DFT results

antipolar orthorhombic (Pbca) ZrO2 with Y on 6.25% of the cation sites and Ta on 6.25% of the cation sites (stress-free, one quasi-random Zr28Y2Ta2O64 cell) was studied in PBEsol (remark: not checked against measurements), where its smallest of the three pseudocubic lattice parameters equals 5.030 Å, its intermediate pseudo-cubic cell parameter equals 5.079 Å and its pseudocubic long-axis length equals 5.250 Å.